compound  case  theory  remark  E_vac − E_F [eV]
K2NaZnF6  (110) film, about 9 Å thick, with Br for the outermost F  HSE03  doubtful  6.49